formula & case & method & remark & result \\
\hline
rutile TiO2 with 1 Mg for Ti and 1 O vacancy in 8 formula units & lowest arrangement found, (110) film clamped to the lattice of IrO2, space group Cm, the ideal rutile cell's axes a ≤ b, single domain at 0 K and fixed strain & r2SCAN+rVV10 with PBEsol's Born charges and ε∞ & this method missed its lab check; functionals disagree on whether it's polar; for one orientation of the dopants; the cell is polar, so this may be a frozen ferroelectric's response; undoped rutile TiO2 comes out much too soft & mean static permittivity 67.2; static permittivity normal to the film 76.1; static permittivity along a 72.0; static permittivity along b 72.0; static permittivity along c 57.5 \\
Al-doped m-Hf$_{0.5}$Zr$_{0.5}$O$_{2}$ (P21/c), 6.25 cat% Al, with 1.56% compensating O vacancies & clamped to the polar phase's (001) plane at -3% biaxial strain, in its own lowest orientation, one quasi-random Hf15Zr15Al2O63 cell & PBEsol & not checked against measurements & mean static permittivity (at fixed strain) 18.4; static permittivity normal to the film (at fixed strain, with its long axis along the film's normal and its twofold axis in the film's plane) 15.8; mean optical permittivity 5.07; lowest principal static permittivity (at fixed strain) 15.3; middle principal static permittivity (at fixed strain) 19.1; highest principal static permittivity (at fixed strain) 20.8 \\
Er-doped m-HfO$_{2}$ (P21/c), 6.25 cat% Er, with 1.56% compensating O vacancies & clamped to the polar phase's (111) plane at +2% biaxial strain, in its own lowest orientation, one quasi-random Hf30Er2O63 cell & LDA & not checked against measurements & mean static permittivity (at fixed strain) 18.0; static permittivity normal to the film (at fixed strain, with its long axis at about 55° to the film's normal, its twofold axis at about 55° to the film's normal and the normal within its obtuse angle) 18.6; mean optical permittivity 5.06; lowest principal static permittivity (at fixed strain) 15.3; middle principal static permittivity (at fixed strain) 19.1; highest principal static permittivity (at fixed strain) 19.6 \\
beryllium-doped HfO$_{2}$ in the polar Pca2_1 phase, Be on 3.12% of cation sites with compensating V_O on 1.56% of O sites & (001) film at -2% biaxial strain, one quasi-random Hf31BeO63 cell & r2SCAN+rVV10 & not checked against measurements & mean static permittivity (at fixed strain) 19.6; static permittivity normal to the film (at fixed strain) 21.1; mean optical permittivity 4.67; static permittivity along the long axis a (at fixed strain) 17.2; static permittivity along b (at fixed strain) 20.6; static permittivity along the polar axis c (at fixed strain) 21.1 \\
Pca21-phase ZrO$_{2}$ doped with 12.5% La and 6.25% Ce (cation-site basis) and containing 3.12% compensating O vacancies (O-site basis) & stress-free, one quasi-random Zr26La4Ce2O62 cell & r2SCAN & the polar phase is strongly distorted & mean static permittivity (at fixed strain) 30.6; static permittivity along the long axis a (at fixed strain) 25.9; static permittivity along b (at fixed strain) 30.8; static permittivity along the polar axis c (at fixed strain) 35.0 \\
Ba-doped m-Hf$_{0.5}$Zr$_{0.5}$O$_{2}$ (P21/c), 6.25 cat% Ba, with 3.12% compensating O vacancies & clamped to the polar phase's (001) plane at +2% biaxial strain, in its own lowest orientation, one quasi-random Hf15Zr15Ba2O62 cell & r2SCAN & not checked against measurements & mean static permittivity (at fixed strain) 19.3; static permittivity normal to the film (at fixed strain, with its long axis in the film's plane and its twofold axis in the film's plane) 21.1; mean optical permittivity 4.63; lowest principal static permittivity (at fixed strain) 16.6; middle principal static permittivity (at fixed strain) 19.9; highest principal static permittivity (at fixed strain) 21.4 \\
Zn-Mo co-doped m-ZrO$_{2}$ (P21/c), 3.12 cat% Zn and 3.12 cat% Mo & stress-free, one quasi-random Zr30ZnMoO64 cell & LDA & - & mean static permittivity (at fixed strain) 20.6; lowest principal static permittivity (at fixed strain) 16.8; middle principal static permittivity (at fixed strain) 21.5; highest principal static permittivity (at fixed strain) 23.4 \\
tetragonal P42/nmc Hf$_{0.5}$Zr$_{0.5}$O$_{2}$ with Al and Ta substituting 6.25% and 6.25% of the cations, respectively & clamped to the polar phase's (001) plane at -2% biaxial strain, in its own lowest orientation, one quasi-random Hf14Zr14Al2Ta2O64 cell & LDA & the same calculation in r2SCAN+rVV10 missed its lab check; the tetragonal cell is distorted, and is tetragonal only on average & mean static permittivity (at fixed strain) 29.0; static permittivity normal to the film (at fixed strain, with its fourfold axis along the film's normal) 18.2; lowest principal static permittivity (at fixed strain) 18.2; middle principal static permittivity (at fixed strain) 31.2; highest principal static permittivity (at fixed strain) 37.6 \\
anatase TiO2 with 1 Y for Ti and 1 interstitial H in 8 formula units & lowest arrangement found, stress-free, space group P1, the ideal anatase cell's axes a ≤ b, single domain at 0 K and fixed strain & PBEsol & the same calculation in r2SCAN+rVV10 missed its lab check; functionals disagree over twofold along one direction; the cell is polar, so this may be a frozen ferroelectric's response & mean static permittivity 59.6; static permittivity along a 44.7; static permittivity along b 109; static permittivity along c 25.6 \\
lanthanum-doped HfO$_{2}$ in the polar Pca2_1 phase, La on 12.5% of cation sites with compensating V_O on 3.12% of O sites & (111) film at 0% biaxial strain, one quasi-random Hf28La4O62 cell & PBEsol & not checked against measurements & mean static permittivity (at fixed strain) 25.1; static permittivity normal to the film (at fixed strain) 24.1; mean optical permittivity 5.06; static permittivity along the long axis a (at fixed strain) 23.3; static permittivity along b (at fixed strain) 25.6; static permittivity along the polar axis c (at fixed strain) 26.2 \\
P21/c Hf$_{0.5}$Zr$_{0.5}$O$_{2}$ with 6.25% of the cations replaced by Sn & clamped to the polar phase's (001) plane at -2% biaxial strain, in its own lowest orientation, one quasi-random Hf15Zr15Sn2O64 cell & PBEsol & not checked against measurements & mean static permittivity (at fixed strain) 18.4; static permittivity normal to the film (at fixed strain, with its long axis along the film's normal and its twofold axis in the film's plane) 15.7; mean optical permittivity 5.15; lowest principal static permittivity (at fixed strain) 15.4; middle principal static permittivity (at fixed strain) 19.4; highest principal static permittivity (at fixed strain) 20.5 \\
rutile-phase TiO$_{2}$ containing 2 Ga in place of Ti and 1 vacant O site per 8 formula units & lowest arrangement found, (110) film clamped to the lattice of IrO2, space group P1, the ideal rutile cell's axes a ≤ b, single domain at 0 K and fixed strain & PBEsol & the same calculation in r2SCAN+rVV10 missed its lab check; for one orientation of the dopants; the cell is polar, so this may be a frozen ferroelectric's response; undoped rutile TiO2 comes out much too soft & mean static permittivity 78.9; static permittivity normal to the film 79.7; static permittivity along a 54.0; static permittivity along b 72.9; static permittivity along c 110 \\
Al-doped m-HfO$_{2}$ (P21/c), 6.25 cat% Al, with 1.56% compensating O vacancies & clamped to the polar phase's (001) plane at -3% biaxial strain, in its own lowest orientation, one quasi-random Hf30Al2O63 cell & LDA & not checked against measurements & mean static permittivity (at fixed strain) 16.7; static permittivity normal to the film (at fixed strain, with its long axis along the film's normal and its twofold axis in the film's plane) 14.5; mean optical permittivity 4.94; lowest principal static permittivity (at fixed strain) 14.0; middle principal static permittivity (at fixed strain) 17.3; highest principal static permittivity (at fixed strain) 18.9 \\
tetragonal (P42/nmc) ZrO2 with Mg on 6.25% of the cation sites and compensating vacancies on 3.12% of the O sites & clamped to the polar phase's (001) plane at -2% biaxial strain, in its own lowest orientation, one quasi-random Zr30Mg2O62 cell & r2SCAN+rVV10 & this method missed its lab check & mean static permittivity (at fixed strain) 40.1; static permittivity normal to the film (at fixed strain, with its fourfold axis along the film's normal) 20.4; lowest principal static permittivity (at fixed strain) 20.3; middle principal static permittivity (at fixed strain) 42.8; highest principal static permittivity (at fixed strain) 57.2 \\
tetragonal P42/nmc ZrO$_{2}$ with Mn substituting 9.38% of the cation sites and charge-compensating vacancies on 4.69% of the O sites & stress-free, one quasi-random Zr29Mn3O61 cell & r2SCAN+rVV10 & this method missed its lab check; an electronic state is unsure & mean static permittivity (at fixed strain) 40.7; lowest principal static permittivity (at fixed strain) 22.9; middle principal static permittivity (at fixed strain) 45.9; highest principal static permittivity (at fixed strain) 53.3 \\
monoclinic (P21/c) ZrO2 with Bi on 18.8% of the cation sites and compensating vacancies on 4.69% of the O sites & stress-free, one quasi-random Zr26Bi6O61 cell & PBEsol & - & mean static permittivity (at fixed strain) 22.9; lowest principal static permittivity (at fixed strain) 19.9; middle principal static permittivity (at fixed strain) 24.2; highest principal static permittivity (at fixed strain) 24.7 \\
P21/c Hf$_{0.5}$Zr$_{0.5}$O$_{2}$ with 12.5% of the cations replaced by Ce & clamped to the polar phase's (001) plane at -2% biaxial strain, in its own lowest orientation, one quasi-random Hf14Zr14Ce4O64 cell & r2SCAN+rVV10 & not checked against measurements; the monoclinic phase is strongly distorted & mean static permittivity (at fixed strain) 21.0; static permittivity normal to the film (at fixed strain, with its long axis along the film's normal and its twofold axis in the film's plane) 18.6; mean optical permittivity 4.98; lowest principal static permittivity (at fixed strain) 18.3; middle principal static permittivity (at fixed strain) 19.7; highest principal static permittivity (at fixed strain) 24.9 \\
perovskite-structured CaHfO$_{3}$ & (001) film at -2% biaxial strain, space group P21/m, pseudocubic axes a ≤ b, single domain at 0 K and fixed strain & r2SCAN+rVV10 with PBEsol's Born charges and ε∞ & not checked against measurements & mean static permittivity 25.1; static permittivity normal to the film 27.2; static permittivity along a 18.9; static permittivity along b 29.2; static permittivity along c 27.2 \\
Y-Ta co-doped m-Hf$_{0.5}$Zr$_{0.5}$O$_{2}$ (P21/c), 12.5 cat% Y and 12.5 cat% Ta & stress-free, one quasi-random Hf12Zr12Y4Ta4O64 cell & r2SCAN & - & mean static permittivity (at fixed strain) 19.7; lowest principal static permittivity (at fixed strain) 16.0; middle principal static permittivity (at fixed strain) 20.6; highest principal static permittivity (at fixed strain) 22.6 \\
tetragonal P42/nmc ZrO$_{2}$ with Li substituting 6.25% of the cation sites and charge-compensating vacancies on 4.69% of the O sites & stress-free, one quasi-random Zr30Li2O61 cell & PBEsol & the same calculation in r2SCAN+rVV10 missed its lab check; the tetragonal cell is distorted, and is tetragonal only on average; linear only in small fields & mean static permittivity (at fixed strain) 32.0; lowest principal static permittivity (at fixed strain) 26.5; middle principal static permittivity (at fixed strain) 28.9; highest principal static permittivity (at fixed strain) 40.6 \\
gallium-doped Hf$_{0.5}$Zr$_{0.5}$O$_{2}$ in the polar Pca2_1 phase, Ga on 6.25% of cation sites with compensating V_O on 1.56% of O sites & (001) film at -2% biaxial strain, one quasi-random Hf15Zr15Ga2O63 cell & LDA & not checked against measurements & mean static permittivity (at fixed strain) 23.3; static permittivity normal to the film (at fixed strain) 27.4; mean optical permittivity 5.28; static permittivity along the long axis a (at fixed strain) 19.3; static permittivity along b (at fixed strain) 23.3; static permittivity along the polar axis c (at fixed strain) 27.4 \\
P42/nmc-phase ZrO$_{2}$ with 12.5% Gd and 6.25% Ce cation substitution, compensated by vacancies on 3.12% of the O sites & stress-free, one quasi-random Zr26Gd4Ce2O62 cell & r2SCAN & the same calculation in r2SCAN+rVV10 missed its lab check; the tetragonal cell is distorted, and is tetragonal only on average & mean static permittivity (at fixed strain) 31.3; lowest principal static permittivity (at fixed strain) 25.6; middle principal static permittivity (at fixed strain) 29.7; highest principal static permittivity (at fixed strain) 38.6 \\
monoclinic (P21/c) ZrO2 with Se on 6.25% of the anion sites & stress-free, Zr32O60Se4 cell & HSE06 & - & mean static permittivity (at fixed strain) 23.4; lowest principal static permittivity (at fixed strain) 19.0; middle principal static permittivity (at fixed strain) 25.3; highest principal static permittivity (at fixed strain) 25.7 \\
monoclinic (P21/c) ZrO2 with Sr on 6.25% of the cation sites and compensating vacancies on 3.12% of the O sites & stress-free, one quasi-random Zr30Sr2O62 cell & r2SCAN+rVV10 & - & mean static permittivity (at fixed strain) 20.8; lowest principal static permittivity (at fixed strain) 17.6; middle principal static permittivity (at fixed strain) 20.7; highest principal static permittivity (at fixed strain) 24.2 \\